Calculated properties

Crystal; Symmetry; System; Method; Shortest P···P pair distance d_min [angstrom]
Ba4Te2PS7; P1, triclinic; pair in the far arrangement; HSE; 4.804
Be2Cu4Sn2PS7; Imm2, orthorhombic; near configuration; r²SCAN; 3.153